## FeRu2Co5Ni2 [Cm]
MACE-MPA-0 (machine-learned potential) results
isotropic aggregate VS: 3.204 km/s
Debye temperature from elastic wave velocities: 469.7 K

## K₂SiAsP [No. 46]
MACE-MPA-0+D3(BJ) (machine-learned potential) results
isotropic aggregate VS: 2.033 km/s
Debye temperature from elastic wave velocities: 225.8 K

## AlGaSeSTe [No. 9]
SevenNet-0 (machine-learned potential) results
isotropic aggregate VS: 1.827 km/s
Debye temperature from elastic wave velocities: 196.8 K

## Hf₃Zr₃P₂As₂ [No. 8]
PET-OMat-S (machine-learned potential) results
remark: doubtful: it relaxed to a cell whose proportions differ from the given one's by over 8%
isotropic aggregate VS: 2.260 km/s
Debye temperature from elastic wave velocities: 278.7 K